First-principles data

hexagonal HfC (P6₃mc), phosphorus dopant on a carbon site (site 2 of 2), substitution level 1/16 by PBE (remark: doubtful) → substitution energy E_sub 0.08 eV
hexagonal Ge₂Sb₂Te₅, silicon dopant on an antimony site, substitution level 1/8 by r2SCAN+rVV10 (remark: doubtful) → substitution energy E_sub 0.58 eV
orthorhombic Ga₂OSTe (Imm2), iodine dopant on a tellurium site (site 2 of 2), substitution level 1/6 by PBEsol → substitution energy E_sub 0.90 eV
TlGaSeTe (P-6m2), As substituting for Te, 1 in 8 by PET-OMat-S+D3(BJ) (machine-learned potential) → substitution energy E_sub 0.88 eV
rhombohedral InScN₂ (R-3m), magnesium dopant on an indium site, in-plane biaxial strain of +1.6%, (0001) orientation (pseudocubic {111}), 1-in-7 substitution by r²SCAN → substitution energy E_sub -0.82 eV
rhombohedral Al₁₀MoTi (R-3), tin dopant on an aluminum site (next to 9 Al and 3 Ti), substitution level 1/40 by BLYP (remark: doubtful: it includes the strain energy of another functional's geometry) → substitution energy E_sub 1.17 eV
In2CO (P3m1), H substituting for O, 1 in 9 by PBE → substitution energy E_sub 3.70 eV
2H-WTe₂ (P6₃/mmc), selenium dopant on a tellurium site, substitution level 1/16 by rev-vdW-DF2 → substitution energy E_sub -0.65 eV
cubic In₄SbP₃ (P-43m), germanium dopant on an antimony site, substitution level 1/4 by r²SCAN (remark: doubtful) → substitution energy E_sub 0.92 eV
cubic perovskite ZrBaO₃, lithium dopant on a barium site, substitution level 1/7 by LDA → substitution energy E_sub 5.00 eV
trigonal Hg₂CdS₃ (P3m1), lithium dopant on a cadmium site, substitution level 1/4 by PBEsol (remark: doubtful: it includes the strain energy of another functional's geometry) → substitution energy E_sub -0.16 eV
TaSiC2 (P3m1), N substituting for C (next to 1 Si and 3 Ta), 1 in 16 by PBEsol → substitution energy E_sub -2.06 eV
rhombohedral ScY₃O₆ (R3), cadmium dopant on an yttrium site (site 3 of 3), substitution level 1/9 by PBE → substitution energy E_sub 7.91 eV
Sc (Fm-3m), Hf substituting for Sc, 1 in 27 by PBE (remark: doubtful: it includes the strain energy of another functional's geometry) → substitution energy E_sub 0.07 eV
CdZn3Se2Te2 (Pm), In substituting for Zn (site 3 of 3), 1 in 12 by PBEsol → substitution energy E_sub 1.14 eV
cubic Al₄As₃P (P-43m), tin dopant on an aluminum site, substitution level 1/16 by r²SCAN (remark: doubtful: it includes the strain energy of another functional's geometry) → substitution energy E_sub 2.26 eV